Computed values

[PBEsol on rescaled r2SCAN geometries] AuAl2 in Fm-3m, interstitial P, P takes a site of Au and pushes that atom out, under 1 bar of P2, if no compound forms (remark: not checked against measurements; the lowest interstitial has a host atom off its site, which may take a high barrier to reach; in the undisturbed crystal it would dissolve less, bind to vacancies more strongly and perhaps move faster): base-10 logarithm of the solid solubility of phosphorus at 100 °C in atoms per matrix atom = -9.9, base-10 logarithm of the solid solubility of phosphorus at 400 °C in atoms per matrix atom = -7.2, base-10 logarithm of the solid solubility of phosphorus at 800 °C in atoms per matrix atom = -5.8
[PBEsol on rescaled r2SCAN geometries] nickel monosilicide (NiSi) in Pnma, No. 62, P interstitial, kick-out configuration with P on the Si site, in equilibrium with 1 bar P2, provided no compound precipitates (remark: not checked against measurements; the lowest interstitial has a host atom off its site, which may take a high barrier to reach; in the undisturbed crystal it would dissolve less, bind to vacancies much more strongly and perhaps move faster): base-10 logarithm of the solid solubility of phosphorus at 100 °C in atoms per matrix atom = -24.8, base-10 logarithm of the solid solubility of phosphorus at 400 °C in atoms per matrix atom = -15.7, base-10 logarithm of the solid solubility of phosphorus at 800 °C in atoms per matrix atom = -11.5
[PBEsol on rescaled r2SCAN geometries] dinickel silicide (Ni2Si) in Pnma, No. 62, P interstitial, P on the Si site with the host atom pushed off it, p(PH3) = p(H2) = 1 bar, assuming no compound formation (remark: not checked against measurements; the lowest interstitial has a host atom off its site, which may take a high barrier to reach; in the undisturbed crystal it would dissolve less, bind to vacancies more strongly and perhaps move faster): base-10 logarithm of the solid solubility of phosphorus at 100 °C in atoms per matrix atom = -40.2, base-10 logarithm of the solid solubility of phosphorus at 400 °C in atoms per matrix atom = -22.2, base-10 logarithm of the solid solubility of phosphorus at 800 °C in atoms per matrix atom = -13.8